First-principles data

| compound | theory | remark | log10 k∞ (s⁻¹), upper bound, 200 °C | log10 k∞ (s⁻¹), upper bound, 300 °C | log10 k∞ (s⁻¹), upper bound, 400 °C |
|---|---|---|---|---|---|
| the gas-phase reaction MgCpCl → MgCp + Cl | a collision-limit estimate on ωB97M-V//PBE0-D3(BJ) | not checked against measurements | -36.8 | -27.5 | -20.9 |